{"compound": "BiCa2LiO", "space_group": "P4/mmm", "method": "r2SCAN+D3(BJ)", "m_e* [mₑ]": 0.14}